First-principles data

Crystal & Case & Theory & Remark & Ionisation energy (from the bulk band edge, mean of both faces) [eV] \\
\hline
free-standing (011) slab of nonpolar orthorhombic (Pbcn) HfO$_{2}$ with 7 cation layers & indices in the a, b, c = 4.9, 5.7, 5.2 Å setting, adsorbate-free & HSE06 on r²SCAN+rVV10 geometries & this method missed its lab check; the k-mesh can miss a band edge & 8.72 \\
a free-standing (011) film of 8 cation layers cut from monoclinic (P21/c) ZrO2 & with 2 H2O taken up on each face per 38 Å² cell & one-shot HSE06 on r²SCAN+rVV10 orbitals and geometries & this method missed its lab check; sensitive to the arrangement of H; the k-mesh can miss a band edge & 7.46 \\